Formula  Symmetry  Case  Method  Remark  Result
ordered Hf0.25Zr0.75N(100) slab  Pm-3m  HfZrN2-terminated, with Zr2N2 beneath  r2SCAN meta-GGA  -  workfunction 2.16 eV
AlSbO4(100) slab  I41md  O-terminated, with AlSbO2 beneath, from the bulk band edges  r2SCAN meta-GGA  -  CBM depth below vacuum 5.84 eV
Dy3AgGeS7  P63  -  r2SCAN meta-GGA  4f levels left out  ΔE_hull 10 meV atom⁻¹; volumetric mass density 5.95 g/cc
CdSiP2  I-42d  interstitial P, in the growth that favours it most  r2SCAN with HSE06 band edges  -  defect formation energy at the valence band maximum (q = +3) 2.04 eV; defect formation energy at the valence band maximum (q = +2) 1.77 eV; defect formation energy at the valence band maximum (q = +1) 2.04 eV; defect formation energy at the valence band maximum (q = 0) 2.89 eV; defect formation energy at the valence band maximum (q = -1) 4.33 eV
ZnTiF6  R-3  Zn vacancy  r2SCAN with HSE06 band edges  -  emission FWHM at 300 K for electron capture in charge state -1 0.98 eV
AlAs  F-43m  Au migration by the interstitial mechanism, zinc-blende, charge -1  HSE06 hybrid DFT  -  migration energy (Em) for three-dimensional transport 0.79 eV
hexagonal WSi2(10-11) slab  P6222  terminated by a half layer of Si, with Si beneath  r2SCAN meta-GGA  -  perpendicular relaxation of the outermost silicon atoms away from the slab's central plane -0.09 angstrom
rutile GeO2  P42/mnm  N on O's site, in the growth that favours it most  r2SCAN with HSE06 band edges  -  defect formation energy E^f for a mid-gap Fermi level 2.58 eV
BaLaAuTeSe2  Cmcm  F on Te's site, in the growth that favours it most  r2SCAN+rVV10 with HSE06 band edges  -  defect formation energy at the valence band maximum (q = +1) 1.06 eV; defect formation energy at the valence band maximum (q = -1) 2.60 eV
Al0.5Ga1.5O3  C2/m  random solid solution  r2SCAN meta-GGA  -  energy of mixing 3.9 meV atom⁻¹; symmetric Margules parameter W 0.052 eV per shared site; volumetric mass density 5.40 g/cc; volume in excess of the Vegard's law prediction 0.0 %
rock salt SrSe  -  interstitial strontium  r2SCAN+rVV10 with HSE06 band edges  further charges may be stable  number of unpaired electrons in the +2 charge state 0.00; number of unpaired electrons in the +1 charge state 1
HfO2  Pca21  La on Hf's site next to Sr on Hf's site  HSE06 hybrid DFT  -  spin magnetic moment in the -1 charge state 0 μB